Within PBEsol on HSE06 geometries, a vacancy–titanium defect pair (V_{In}–Ti_{In}) in bixbyite indium(III) oxide (space group No. 206) (charge -1, spin 1/2, on the In site with 6 O at a mean 2.18 Å and the In site with 6 O at a mean 2.19 Å, about C1 symmetry, nucleus: In with 6 O at 2.13 to 2.23 Å, 4.7 Å from the atom with the most spin) (remark: this charge is never the stable one; the isotropic part lacks core polarization) is found to have an isotropic hyperfine coupling constant a_iso for ¹¹⁵In of -26.7 MHz and a b(¹¹⁵In) (A∥ = a + 2b) of 1.15 MHz.